Relaxed structures from a DFT study of Cd on In's site in In3AlAs4 (P-43m)

They can include metastable forms and reference structures, such as a clean host or a free molecule. Learned potentials proposed many of the starting structures, and made any amorphous part.

A periodic cell (Al6As24CdIn17, charge -1), relaxed in r2SCAN+rVV10:
48
Lattice="-5.9727 -5.9727 5.9727 -5.9727 5.9727 5.9727 -5.9727 0 -11.9455" pbc="T T T"
In -8.936 0.001 -8.926
As -10.516 -1.431 -7.394
As -7.376 1.423 -7.403
In -8.98 -3.022 -5.959
Al -6.005 -0.01 -5.965
In -8.937 2.95 -5.987
As -13.353 -1.424 -4.554
As -10.538 -4.551 -4.542
As -7.422 -1.444 -4.528
As -10.513 1.429 -4.54
As -4.542 1.421 -4.546
As -13.37 4.545 -4.546
Cd -11.941 -2.979 -2.987
In -5.988 -2.982 -2.969
In -8.978 -0.013 -2.959
In -2.984 0.002 -2.987
In -11.942 2.985 -2.986
As -16.464 -1.441 -1.444
As -10.534 -1.421 -1.419
As -4.543 -1.425 -1.422
As -13.372 1.431 -1.432
As -7.392 1.435 -1.434
As -10.517 4.548 -1.425
In -8.981 -2.961 -0.011
Al -17.885 -0.011 -0.006
Al -11.925 0.007 0.001
Al -5.967 0.011 0.01
In -8.961 2.984 -0.006
As -13.371 -1.432 1.421
As -7.398 -1.43 1.434
As -10.518 1.448 1.449
As -4.515 1.426 1.43
As -7.399 4.545 1.423
In -11.941 -2.982 2.975
In -5.971 -2.984 2.997
In -14.949 0 2.953
In -8.956 0.005 2.987
In -5.951 2.991 2.969
As -7.399 -4.552 4.547
As -10.518 -1.426 4.541
As -13.398 1.427 4.543
As -7.395 1.449 4.525
In -8.936 -2.962 5.981
Al -11.95 0.011 5.966
Al -5.99 0.006 5.973
In -8.954 2.985 5.977
As -10.519 1.434 7.406
In -8.933 -0.014 8.932

A periodic cell (Al6As24CdIn17, charge +1), relaxed in r2SCAN+rVV10:
48
Lattice="-5.9727 -5.9727 5.9727 -5.9727 5.9727 5.9727 -5.9727 0 -11.9455" pbc="T T T"
In -8.92 -0.014 -8.943
As -7.356 1.404 -7.379
In -9.009 -3.009 -5.979
In -8.928 2.96 -5.982
Al -5.985 -0.037 -5.945
As -10.58 -4.565 -4.576
As -10.519 1.435 -4.562
As -7.441 -1.453 -4.541
As -4.556 1.409 -4.534
Cd -11.961 -3 -3.001
In -6.001 -3.004 -2.97
In -14.918 -0.017 -2.996
In -9.001 -0.021 -2.997
In -2.992 -0.014 -2.994
In -11.956 2.972 -2.995
In -5.976 2.972 -2.983
As -10.577 -1.387 -1.401
As -4.562 -1.429 -1.437
As -13.398 1.437 -1.429
As -7.417 1.415 -1.436
As -10.53 4.532 -1.424
In -9.013 -3.008 -0.02
Al -11.977 0.034 0.031
Al -5.978 -0.012 -0.002
In -8.962 2.966 -0.008
As -13.38 -1.43 1.442
As -7.428 -1.434 1.409
As -10.527 1.446 1.443
As -4.523 1.418 1.423
As -7.403 4.537 1.419
In -5.96 2.97 2.948
In -5.985 -2.999 2.962
In -14.991 -0.014 2.956
In -8.97 -0.004 2.977
As -7.399 -4.562 4.52
As -10.515 -1.432 4.545
As -4.562 -1.431 4.518
As -13.414 1.419 4.531
As -7.411 1.447 4.508
As -4.525 4.516 4.526
Al -5.968 0.035 5.923
Al -5.973 5.934 5.932
In -8.923 -3.008 5.97
Al -11.963 -0.013 5.958
In -8.975 2.967 5.958
As -7.369 -1.38 7.357
As -10.525 1.418 7.385
As -7.409 4.533 7.382

A periodic cell (Al6As24CdIn17, charge +1, atomic moments summing to 1.1 μB), relaxed in r2SCAN+rVV10:
48
Lattice="-5.9727 -5.9727 5.9727 -5.9727 5.9727 5.9727 -5.9727 0 -11.9455" pbc="T T T"
As -7.395 1.384 -7.392
In -9.008 -3.003 -5.973
Al -5.982 -0.039 -5.96
In -8.933 2.977 -5.987
As -10.515 1.433 -4.551
As -10.565 -4.578 -4.548
As -7.441 -1.451 -4.537
As -4.554 1.414 -4.541
Cd -11.951 -2.989 -3
In -5.998 -2.996 -2.978
In -8.982 -0.009 -2.983
In -2.989 -0.019 -2.994
In -11.955 2.977 -2.989
In -5.98 2.967 -2.987
As -10.573 -1.401 -1.408
As -4.557 -1.431 -1.44
As -13.405 1.438 -1.433
As -7.412 1.418 -1.428
As -10.521 4.527 -1.427
In -8.999 -3.001 -0.023
Al -11.971 0.034 0.015
Al -5.979 -0.012 -0.011
In -8.961 2.972 0.001
As -13.37 -1.433 1.436
As -7.426 -1.427 1.409
As -10.527 1.444 1.442
As -4.542 1.413 1.413
As -7.403 4.54 1.422
In -5.986 -2.994 2.956
In -14.963 -0.012 2.969
In -8.976 -0.013 2.978
In -2.966 -0.017 2.962
In -5.966 2.971 2.958
As -7.394 -4.558 4.527
As -10.521 -1.437 4.549
As -4.564 -1.427 4.53
As -13.401 1.42 4.534
As -7.415 1.438 4.512
As -4.527 4.516 4.515
Al -5.976 0.028 5.946
Al -5.957 5.935 5.942
In -8.934 -3.008 5.972
Al -11.964 -0.004 5.963
In -8.973 2.972 5.953
As -7.393 -1.401 7.373
As -10.531 1.425 7.382
As -7.405 4.523 7.374
In -8.961 0 8.935

A periodic cell (Al6As24CdIn17, charge +3), relaxed in r2SCAN+rVV10 with forces of up to 0.15 eV/Å left:
48
Lattice="-5.9727 -5.9727 5.9727 -5.9727 5.9727 5.9727 -5.9727 0 -11.9455" pbc="T T T"
As -7.425 -1.457 -10.443
In -9.008 -0.043 -8.906
As -7.501 1.312 -7.253
Al -5.834 0.046 -5.964
In -8.922 -2.88 -5.902
In -9.029 2.967 -5.911
As -7.223 -1.416 -4.576
As -10.562 1.367 -4.512
As -10.373 -3.995 -3.997
In -8.901 -0.087 -3.096
Cd -12.701 -2.98 -3.014
In -2.989 0.004 -3.014
In -5.979 2.953 -2.982
In -14.97 0.069 -2.946
In -11.872 3.004 -2.95
As -10.325 -2.06 -2.061
As -7.436 1.375 -1.473
As -16.484 -1.397 -1.379
As -4.511 -1.398 -1.42
As -13.404 1.491 -1.427
As -10.442 4.577 -1.434
In -8.867 -3.044 -0.081
Al -5.98 0 -0.006
In -8.914 2.973 -0.034
Al -12.171 0.17 0.183
As -10.452 -4.476 1.421
As -7.43 -1.42 1.379
As -10.449 1.386 1.387
As -7.407 4.533 1.434
As -13.426 -1.447 1.462
As -4.548 1.422 1.458
In -5.997 -2.965 2.927
In -8.95 -0.038 2.992
In -14.862 0.096 3.05
In -11.86 2.955 2.98
In -5.976 3.006 2.982
As -7.408 -4.503 4.518
As -10.521 -1.451 4.525
As -7.418 1.461 4.497
As -4.605 -1.478 4.567
As -13.2 1.394 4.584
Al -5.996 0.052 5.893
Al -6.199 5.843 5.858
In -9.006 -3.039 5.953
Al -11.889 -0.083 6.025
In -8.961 2.965 5.961
As -7.555 -1.27 7.272
As -10.533 1.448 7.394

A periodic cell (Al6As24CdIn17, atomic moments summing to 0.6 μB), relaxed in r2SCAN+rVV10:
48
Lattice="-5.9727 -5.9727 5.9727 -5.9727 5.9727 5.9727 -5.9727 0 -11.9455" pbc="T T T"
In -8.912 -0.006 -8.937
As -7.353 1.415 -7.39
In -8.983 -3.016 -5.974
Al -5.984 -0.025 -5.955
In -8.919 2.957 -5.984
Al -11.916 5.947 -5.996
As -10.547 -4.558 -4.562
As -13.331 -1.396 -4.572
As -10.502 1.435 -4.55
As -7.421 -1.452 -4.536
As -4.541 1.415 -4.539
Cd -11.936 -2.994 -2.993
In -5.985 -2.992 -2.97
In -14.898 -0.013 -3.001
In -8.973 -0.012 -2.984
In -2.98 -0.009 -2.991
In -11.937 2.982 -2.991
As -16.452 -1.45 -1.445
As -10.544 -1.396 -1.41
As -4.543 -1.429 -1.429
As -13.37 1.435 -1.431
As -7.394 1.424 -1.433
As -10.511 4.539 -1.424
In -8.988 -2.99 -0.016
Al -11.942 0.025 0.021
Al -5.962 -0.001 0.004
In -8.95 2.977 -0.006
As -13.363 -1.431 1.434
As -7.404 -1.434 1.42
As -10.509 1.447 1.449
As -4.508 1.419 1.428
As -7.391 4.539 1.422
In -11.933 -2.989 2.986
In -5.967 -2.992 2.979
In -14.96 -0.006 2.956
In -8.949 0.001 2.985
In -5.942 2.983 2.96
As -7.387 -4.56 4.532
As -10.5 -1.429 4.549
As -4.539 -1.43 4.531
As -13.394 1.42 4.536
As -7.389 1.449 4.518
Al -5.959 0.025 5.945
In -8.916 -2.991 5.978
Al -11.945 -0.001 5.966
In -8.955 2.977 5.967
As -10.508 1.424 7.396
As -7.391 4.537 7.388

A periodic cell (Al6As24CdIn17, charge +2, atomic moments summing to 0.6 μB), relaxed in r2SCAN+rVV10 with forces of up to 0.14 eV/Å left:
48
Lattice="-5.9727 -5.9727 5.9727 -5.9727 5.9727 5.9727 -5.9727 0 -11.9455" pbc="T T T"
As -7.428 -1.447 -10.435
As -7.517 1.319 -7.254
Al -5.843 0.041 -5.985
In -8.923 -2.88 -5.896
In -9.046 2.952 -5.906
As -7.213 -1.415 -4.595
As -10.568 1.374 -4.49
As -10.361 -3.999 -3.998
In -8.883 -0.092 -3.109
Cd -12.677 -2.976 -2.989
In -2.99 0.003 -3.013
In -5.982 2.955 -2.992
In -11.893 3.005 -2.94
As -10.284 -2.086 -2.091
As -7.43 1.371 -1.474
As -10.44 4.577 -1.451
As -16.487 -1.395 -1.374
As -4.509 -1.409 -1.424
As -13.422 1.484 -1.425
In -8.858 -3.059 -0.093
Al -5.972 0.004 -0.01
In -8.913 2.984 -0.047
Al -12.187 0.182 0.195
As -10.456 -4.481 1.411
As -7.431 -1.421 1.374
As -10.448 1.396 1.382
As -7.399 4.538 1.429
As -13.434 -1.458 1.451
As -4.551 1.426 1.455
In -6.003 -2.962 2.936
In -8.952 -0.038 2.99
In -3.05 -0.033 3.041
In -14.849 0.096 3.049
In -11.868 2.967 2.98
In -5.982 3.007 2.989
As -7.416 -4.503 4.527
As -10.528 -1.458 4.517
As -7.414 1.449 4.51
As -4.603 -1.472 4.572
As -13.19 1.38 4.577
Al -5.997 0.036 5.93
Al -6.194 5.852 5.871
In -9.013 -3.015 5.956
Al -11.873 -0.065 6.02
In -8.954 2.977 5.964
As -7.555 -1.29 7.289
As -10.528 1.459 7.405
In -9.008 0.06 8.984

A periodic cell (Al12As48CdIn35, atomic moments summing to 0.6 μB), relaxed in r2SCAN+rVV10:
96
Lattice="5.9727 11.9455 5.9727 5.9727 5.9727 -11.9455 -5.9727 11.9455 -5.9727" pbc="T T T"
As 1.406 19.34 -16.495
In 2.985 11.957 -14.925
In 0 14.947 -14.931
As 1.437 16.499 -13.374
As 4.518 19.355 -13.373
In 2.991 14.932 -11.951
Al 5.955 17.928 -11.951
In 2.958 20.947 -11.964
In 3.018 9.003 -11.932
Al 0.006 11.95 -11.945
Al 5.95 11.952 -11.943
In -2.979 14.941 -11.95
Al -0.007 17.914 -11.941
Al 5.968 23.895 -11.941
As 4.571 10.518 -10.51
As 1.427 13.381 -10.513
As -1.429 16.485 -10.503
As 4.538 16.495 -10.512
As 1.432 19.35 -10.528
As 7.387 19.355 -10.525
As 4.542 22.465 -10.515
As 7.398 25.328 -10.518
In 0.018 8.967 -8.958
Cd 5.974 8.961 -8.96
In 3.019 11.946 -8.987
In -2.986 11.956 -8.959
In 0 14.934 -8.951
In 5.972 14.93 -8.958
In 2.987 17.936 -8.954
In 8.954 17.938 -8.96
In 5.971 20.919 -8.956
In 2.986 23.901 -8.967
In 3.011 5.996 -8.938
In 8.927 11.941 -8.93
As 4.567 7.392 -7.395
As 1.457 10.528 -7.412
As 7.37 10.518 -7.407
As -1.427 13.374 -7.394
As 4.548 13.372 -7.391
As 1.427 16.5 -7.402
As 7.403 16.496 -7.405
As 4.557 19.349 -7.392
As 10.516 19.346 -7.391
As 1.43 22.468 -7.407
As 7.401 22.467 -7.405
As 4.548 25.321 -7.404
Al 0.003 5.982 -5.966
In -2.989 8.967 -5.974
In 3.018 8.956 -5.992
Al -5.957 11.941 -5.977
Al 0.013 11.944 -5.979
Al 6 11.954 -5.97
In -3.011 14.92 -5.958
In 2.99 14.943 -5.976
In 8.958 14.931 -5.971
Al -0.015 17.912 -5.969
Al 5.99 17.928 -5.96
In 2.988 20.909 -5.973
As -1.427 10.529 -4.555
As 10.51 16.499 -4.551
As 1.421 19.347 -4.555
As 1.438 7.414 -4.548
As 4.545 10.534 -4.548
As 1.425 13.388 -4.546
As 7.389 13.401 -4.525
As -1.459 16.497 -4.538
As 4.543 16.504 -4.54
As 7.429 19.363 -4.546
As 4.546 22.468 -4.541
In -0.002 2.994 -2.974
In 2.991 5.979 -2.988
In 0.002 8.982 -3.002
In 5.975 8.965 -2.997
In -3.006 11.966 -3.012
In 2.984 11.956 -2.987
In -0.021 14.938 -2.984
In 5.973 14.954 -2.969
In 2.984 17.932 -2.984
In -0.004 20.904 -2.993
As 1.427 4.56 -1.422
As -1.414 7.42 -1.448
As 4.543 7.41 -1.427
As 1.424 10.531 -1.43
As 4.544 13.379 -1.423
As 1.423 16.497 -1.435
As 7.405 16.506 -1.422
As -1.428 19.349 -1.432
As 4.551 19.357 -1.428
As 1.43 22.457 -1.45
In 2.983 8.971 0.001
Al 5.977 11.95 0.002
In 2.982 14.941 0
As 1.427 7.402 1.42
As 4.539 10.53 1.43
As 7.4 13.387 1.427
As 4.542 16.498 1.433

A periodic cell (Al12As48CdIn35, charge -1), relaxed in r2SCAN+rVV10:
96
Lattice="5.9727 11.9455 5.9727 5.9727 5.9727 -11.9455 -5.9727 11.9455 -5.9727" pbc="T T T"
As 1.406 19.342 -16.496
In 2.983 11.948 -14.926
In 0 14.944 -14.932
As 1.428 16.5 -13.373
As 4.523 19.345 -13.376
In 2.978 14.932 -11.953
Al 5.959 17.919 -11.952
In 2.963 20.932 -11.963
In 3.009 8.986 -11.929
Al 0.002 11.947 -11.947
Al 5.947 11.941 -11.944
Al -0.026 17.915 -11.945
Al 5.972 23.894 -11.944
As 4.567 10.518 -10.52
As 1.426 13.374 -10.517
As -1.429 16.479 -10.502
As 4.541 16.486 -10.518
As 1.427 19.344 -10.526
As 7.393 19.34 -10.518
As 4.548 22.46 -10.519
In 0.019 8.957 -8.958
Cd 5.973 8.956 -8.959
In -2.978 11.945 -8.958
In 3.007 11.929 -8.992
In 0 14.922 -8.957
In 5.97 14.921 -8.96
In 2.981 17.92 -8.964
In 8.961 17.922 -8.955
In 5.971 20.907 -8.958
In 2.989 23.894 -8.963
In 3.008 5.987 -8.929
In 8.937 11.929 -8.93
As 4.567 7.395 -7.397
As 1.453 10.513 -7.402
As 7.377 10.52 -7.398
As -1.418 13.369 -7.399
As 4.544 13.363 -7.401
As 1.427 16.487 -7.4
As 7.4 16.485 -7.401
As 4.546 19.34 -7.401
As 10.516 19.342 -7.392
As 1.426 22.46 -7.405
As 7.397 22.459 -7.401
As 4.545 25.323 -7.401
In 2.985 2.988 -5.969
Al 0 5.97 -5.964
In 3.007 8.924 -5.988
In -2.98 8.961 -5.974
Al -5.945 11.942 -5.974
Al 0.012 11.933 -5.982
Al 5.996 11.943 -5.972
In -3.005 14.897 -5.96
In 2.99 14.925 -5.978
In 8.967 14.933 -5.967
Al -0.011 17.905 -5.973
Al 5.983 17.919 -5.966
In 2.988 20.903 -5.975
As 4.543 10.516 -4.554
As 1.426 19.337 -4.554
As 1.424 7.402 -4.539
As -1.42 10.52 -4.549
As 1.425 13.373 -4.545
As 7.398 13.387 -4.532
As -1.449 16.488 -4.546
As 4.544 16.49 -4.546
As 10.518 16.5 -4.547
As 7.42 19.344 -4.545
As 4.551 22.458 -4.545
In 0 2.984 -2.974
In 2.977 5.964 -2.984
In -0.004 8.962 -2.993
In 5.969 8.955 -2.997
In 2.986 11.938 -2.993
In -3.008 11.959 -3.02
In -0.019 14.928 -2.99
In 5.97 14.938 -2.975
In 2.986 17.918 -2.985
In 0.002 20.897 -2.995
As 1.428 4.543 -1.416
As -1.429 7.413 -1.437
As 4.541 7.399 -1.431
As 1.423 10.518 -1.428
As 4.539 13.369 -1.427
As 1.422 16.486 -1.431
As 7.397 16.492 -1.423
As -1.425 19.348 -1.432
As 4.55 19.345 -1.429
As 1.432 22.449 -1.444
In 2.977 8.952 0.001
Al 5.973 11.942 0.001
In 2.981 14.93 0.003
As 1.426 7.39 1.428
As 4.541 10.514 1.424
As 7.4 13.371 1.432
As 4.541 16.486 1.433
As 1.429 19.35 1.429

A periodic cell (Al6As24CdIn17, charge +1), relaxed in HSE06:
48
Lattice="-5.9727 -5.9727 5.9727 -5.9727 5.9727 5.9727 -5.9727 0 -11.9455" pbc="T T T"
In -8.92 -0.014 -8.943
As -7.356 1.404 -7.379
In -9.009 -3.009 -5.979
In -8.928 2.96 -5.982
Al -5.985 -0.037 -5.945
As -10.58 -4.565 -4.576
As -10.519 1.435 -4.562
As -7.441 -1.453 -4.541
As -4.556 1.409 -4.534
Cd -11.961 -3 -3.001
In -6.001 -3.004 -2.97
In -14.918 -0.017 -2.996
In -9.001 -0.021 -2.997
In -2.992 -0.014 -2.994
In -11.956 2.972 -2.995
In -5.976 2.972 -2.983
As -10.577 -1.387 -1.401
As -4.562 -1.429 -1.437
As -13.398 1.437 -1.429
As -7.417 1.415 -1.436
As -10.53 4.532 -1.424
In -9.013 -3.008 -0.02
Al -11.977 0.034 0.031
Al -5.978 -0.012 -0.002
In -8.962 2.966 -0.008
As -13.38 -1.43 1.442
As -7.428 -1.434 1.409
As -10.527 1.446 1.443
As -4.523 1.418 1.423
As -7.403 4.537 1.419
In -5.96 2.97 2.948
In -5.985 -2.999 2.962
In -14.991 -0.014 2.956
In -8.97 -0.004 2.977
As -7.399 -4.562 4.52
As -10.515 -1.432 4.545
As -4.562 -1.431 4.518
As -13.414 1.419 4.531
As -7.411 1.447 4.508
As -4.525 4.516 4.526
Al -5.968 0.035 5.923
Al -5.973 5.934 5.932
In -8.923 -3.008 5.97
Al -11.963 -0.013 5.958
In -8.975 2.967 5.958
As -7.369 -1.38 7.357
As -10.525 1.418 7.385
As -7.409 4.533 7.382

A periodic cell (Al6As24CdIn17, net moment 1 μB), relaxed in HSE06:
48
Lattice="-5.9727 -5.9727 5.9727 -5.9727 5.9727 5.9727 -5.9727 0 -11.9455" pbc="T T T"
In -8.912 -0.006 -8.937
As -7.353 1.415 -7.39
In -8.983 -3.016 -5.974
Al -5.984 -0.025 -5.955
In -8.919 2.957 -5.984
Al -11.916 5.947 -5.996
As -10.547 -4.558 -4.562
As -13.331 -1.396 -4.572
As -10.502 1.435 -4.55
As -7.421 -1.452 -4.536
As -4.541 1.415 -4.539
Cd -11.936 -2.994 -2.993
In -5.985 -2.992 -2.97
In -14.898 -0.013 -3.001
In -8.973 -0.012 -2.984
In -2.98 -0.009 -2.991
In -11.937 2.982 -2.991
As -16.452 -1.45 -1.445
As -10.544 -1.396 -1.41
As -4.543 -1.429 -1.429
As -13.37 1.435 -1.431
As -7.394 1.424 -1.433
As -10.511 4.539 -1.424
In -8.988 -2.99 -0.016
Al -11.942 0.025 0.021
Al -5.962 -0.001 0.004
In -8.95 2.977 -0.006
As -13.363 -1.431 1.434
As -7.404 -1.434 1.42
As -10.509 1.447 1.449
As -4.508 1.419 1.428
As -7.391 4.539 1.422
In -11.933 -2.989 2.986
In -5.967 -2.992 2.979
In -14.96 -0.006 2.956
In -8.949 0.001 2.985
In -5.942 2.983 2.96
As -7.387 -4.56 4.532
As -10.5 -1.429 4.549
As -4.539 -1.43 4.531
As -13.394 1.42 4.536
As -7.389 1.449 4.518
Al -5.959 0.025 5.945
In -8.916 -2.991 5.978
Al -11.945 -0.001 5.966
In -8.955 2.977 5.967
As -10.508 1.424 7.396
As -7.391 4.537 7.388

A periodic cell (Al6As24CdIn17, charge -1), relaxed in HSE06:
48
Lattice="-5.9727 -5.9727 5.9727 -5.9727 5.9727 5.9727 -5.9727 0 -11.9455" pbc="T T T"
In -8.936 0.001 -8.926
As -10.516 -1.431 -7.394
As -7.376 1.423 -7.403
In -8.98 -3.022 -5.959
Al -6.005 -0.01 -5.965
In -8.937 2.95 -5.987
As -13.353 -1.424 -4.554
As -10.538 -4.551 -4.542
As -7.422 -1.444 -4.528
As -10.513 1.429 -4.54
As -4.542 1.421 -4.546
As -13.37 4.545 -4.546
Cd -11.941 -2.979 -2.987
In -5.988 -2.982 -2.969
In -8.978 -0.013 -2.959
In -2.984 0.002 -2.987
In -11.942 2.985 -2.986
As -16.464 -1.441 -1.444
As -10.534 -1.421 -1.419
As -4.543 -1.425 -1.422
As -13.372 1.431 -1.432
As -7.392 1.435 -1.434
As -10.517 4.548 -1.425
In -8.981 -2.961 -0.011
Al -17.885 -0.011 -0.006
Al -11.925 0.007 0.001
Al -5.967 0.011 0.01
In -8.961 2.984 -0.006
As -13.371 -1.432 1.421
As -7.398 -1.43 1.434
As -10.518 1.448 1.449
As -4.515 1.426 1.43
As -7.399 4.545 1.423
In -11.941 -2.982 2.975
In -5.971 -2.984 2.997
In -14.949 0 2.953
In -8.956 0.005 2.987
In -5.951 2.991 2.969
As -7.399 -4.552 4.547
As -10.518 -1.426 4.541
As -13.398 1.427 4.543
As -7.395 1.449 4.525
In -8.936 -2.962 5.981
Al -11.95 0.011 5.966
Al -5.99 0.006 5.973
In -8.954 2.985 5.977
As -10.519 1.434 7.406
In -8.933 -0.014 8.932

A periodic cell (Al6As24CdIn17, charge +3), relaxed in HSE06 with forces of up to 0.12 eV/Å left:
48
Lattice="-5.9727 -5.9727 5.9727 -5.9727 5.9727 5.9727 -5.9727 0 -11.9455" pbc="T T T"
As -7.473 -1.443 -10.44
As -7.495 1.384 -7.294
In -8.885 -2.7 -6.076
Al -5.874 0.077 -6.005
In -9.087 2.931 -5.944
As -7.195 -1.37 -4.609
As -10.62 1.401 -4.505
As -4.56 1.475 -4.502
As -9.931 -3.874 -3.925
In -8.865 0.039 -3.192
Cd -12.452 -3.021 -2.994
In -3.013 -0.012 -2.996
In -11.96 2.996 -2.954
In -6.016 2.995 -2.946
As -9.735 -2.302 -2.254
As -7.472 1.391 -1.459
As -4.535 -1.413 -1.412
As -13.487 1.475 -1.432
As -10.532 4.529 -1.426
Al -6.003 -0.003 -0.027
In -8.95 3 -0.029
In -8.825 -3.177 0.108
Al -12.336 0.367 0.363
As -13.475 -1.467 1.432
As -7.447 -1.41 1.403
As -10.461 1.418 1.427
As -4.593 1.431 1.413
As -7.426 4.551 1.425
In -6.002 -2.978 2.948
In -6.042 2.958 2.947
In -8.983 -0.05 3.027
In -3.068 0.053 2.996
In -11.863 3.005 2.987
In -14.813 -0.091 3.197
As -7.459 -4.485 4.518
As -10.54 -1.459 4.546
As -4.644 -1.38 4.509
As -7.457 1.448 4.525
As -4.562 4.505 4.517
As -13.182 1.385 4.581
Al -6.343 5.657 5.663
In -9.027 -2.986 5.995
Al -6.052 0.028 5.953
In -8.992 2.974 5.977
Al -11.859 -0.038 6.05
As -7.482 -1.37 7.346
As -10.515 1.452 7.443
In -9.016 -0.008 8.942

A periodic cell (Al6As24CdIn17, charge +2, net moment 1 μB), relaxed in HSE06 with forces of up to 0.16 eV/Å left:
48
Lattice="-5.9727 -5.9727 5.9727 -5.9727 5.9727 5.9727 -5.9727 0 -11.9455" pbc="T T T"
As -7.454 -1.44 -10.427
As -10.531 4.546 -7.381
As -7.512 1.373 -7.261
In -8.923 -2.822 -5.959
Al -5.876 0.056 -5.995
In -9.066 2.959 -5.913
As -7.209 -1.414 -4.604
As -10.6 1.411 -4.484
As -4.524 1.483 -4.541
As -10.233 -4.045 -4.039
In -8.879 -0.032 -3.182
Cd -12.557 -3.018 -3.009
In -2.992 0.005 -3.018
In -5.985 2.972 -2.963
In -11.921 3.022 -2.925
As -10.001 -2.301 -2.294
As -7.465 1.373 -1.473
As -4.502 -1.392 -1.406
As -13.448 1.487 -1.427
As -10.471 4.579 -1.441
In -8.838 -3.156 -0.035
Al -5.987 0.01 -0.017
In -8.937 3.002 -0.05
Al -12.303 0.355 0.352
As -13.423 -1.468 1.441
As -7.458 -1.424 1.362
As -10.457 1.446 1.432
As -4.563 1.43 1.437
As -7.405 4.535 1.427
In -6.002 -2.949 2.944
In -8.964 -0.047 2.996
In -3.061 0.016 3.037
In -11.863 3.016 3.023
In -6.001 2.979 2.974
In -14.814 0.025 3.098
As -7.435 -4.488 4.518
As -10.512 -1.47 4.531
As -7.435 1.444 4.518
As -4.619 -1.423 4.558
As -13.16 1.358 4.576
Al -6.276 5.759 5.774
In -9 -2.989 5.99
Al -11.852 -0.064 6.035
Al -6.027 0.035 5.959
In -8.969 2.974 5.978
As -7.518 -1.319 7.347
As -10.527 1.463 7.431
In -9.021 0.034 8.972

A periodic cell (Al6As24CdIn17, charge +1, net moment 2 μB), relaxed in HSE06 with forces of up to 0.15 eV/Å left:
48
Lattice="-5.9727 -5.9727 5.9727 -5.9727 5.9727 5.9727 -5.9727 0 -11.9455" pbc="T T T"
As -7.415 1.375 -7.376
In -9.004 -3.009 -5.971
Al -5.967 -0.041 -5.959
In -8.94 2.987 -5.978
As -10.568 -4.578 -4.547
As -7.442 -1.451 -4.542
As -10.513 1.434 -4.544
As -4.548 1.416 -4.54
Cd -11.946 -2.994 -3.007
In -5.997 -2.992 -2.978
In -8.98 -0.012 -2.988
In -2.987 -0.018 -2.995
In -11.955 2.982 -2.987
In -5.976 2.963 -2.985
As -10.577 -1.399 -1.406
As -4.553 -1.432 -1.443
As -13.401 1.439 -1.437
As -7.419 1.419 -1.431
As -10.514 4.526 -1.434
In -8.996 -3.004 -0.023
Al -11.976 0.036 0.02
Al -5.983 -0.014 -0.017
In -8.963 2.973 0.002
As -13.367 -1.439 1.443
As -7.431 -1.425 1.411
As -10.527 1.444 1.444
As -4.548 1.411 1.413
As -7.404 4.535 1.424
In -2.966 -0.022 2.946
In -5.99 -2.99 2.953
In -14.961 -0.012 2.965
In -8.978 -0.009 2.979
In -5.967 2.972 2.958
As -7.391 -4.556 4.525
As -4.555 -1.431 4.531
As -13.402 1.42 4.529
As -7.416 1.436 4.514
As -4.527 4.512 4.513
As -10.519 -1.437 4.552
Al -5.966 0.031 5.945
Al -5.954 5.936 5.94
In -8.936 -3.02 5.969
Al -11.966 0 5.968
In -8.973 2.974 5.953
As -7.408 -1.39 7.367
As -10.528 1.432 7.386
As -7.401 4.52 7.372
In -8.968 0.007 8.942

A periodic cell (Al6As24CdIn17, charge +1), relaxed in DD-RSH-CAM with forces of up to 0.11 eV/Å left:
48
Lattice="-5.9727 -5.9727 5.9727 -5.9727 5.9727 5.9727 -5.9727 0 -11.9455" pbc="T T T"
In -8.92 -0.014 -8.943
As -7.356 1.404 -7.379
In -9.009 -3.009 -5.979
In -8.928 2.96 -5.982
Al -5.985 -0.037 -5.945
As -10.58 -4.565 -4.576
As -10.519 1.435 -4.562
As -7.441 -1.453 -4.541
As -4.556 1.409 -4.534
Cd -11.961 -3 -3.001
In -6.001 -3.004 -2.97
In -14.918 -0.017 -2.996
In -9.001 -0.021 -2.997
In -2.992 -0.014 -2.994
In -11.956 2.972 -2.995
In -5.976 2.972 -2.983
As -10.577 -1.387 -1.401
As -4.562 -1.429 -1.437
As -13.398 1.437 -1.429
As -7.417 1.415 -1.436
As -10.53 4.532 -1.424
In -9.013 -3.008 -0.02
Al -11.977 0.034 0.031
Al -5.978 -0.012 -0.002
In -8.962 2.966 -0.008
As -13.38 -1.43 1.442
As -7.428 -1.434 1.409
As -10.527 1.446 1.443
As -4.523 1.418 1.423
As -7.403 4.537 1.419
In -5.96 2.97 2.948
In -5.985 -2.999 2.962
In -14.991 -0.014 2.956
In -8.97 -0.004 2.977
As -7.399 -4.562 4.52
As -10.515 -1.432 4.545
As -4.562 -1.431 4.518
As -13.414 1.419 4.531
As -7.411 1.447 4.508
As -4.525 4.516 4.526
Al -5.968 0.035 5.923
Al -5.973 5.934 5.932
In -8.923 -3.008 5.97
Al -11.963 -0.013 5.958
In -8.975 2.967 5.958
As -7.369 -1.38 7.357
As -10.525 1.418 7.385
As -7.409 4.533 7.382
